Simulation summary

Tersoff (force field) run on ordered Si0.5Ge0.5 (space group Pmma), biaxially strained by -3% in the (100) plane, cell otherwise fixed finished: strain energy = 27.14 meV per atom, avg. in-plane stress (+ = tension) = -7.265 GPa